1. clean TiN(100), reaction C6H18NSi2* → CH3* + C5H15NSi2* at a full inhibitor layer of hexamethyldisilazane (bound by SiMe3(NHSiMe3) → Si2C6H18N* + ½ H2; 1.7 per nm²), 1.78 nm² cell: r2SCAN+rVV10 (remark: this method missed its lab check on layers' densities and losses; the products may lie far above their lowest places) reaction energy to the adsorbed products 0.81 eV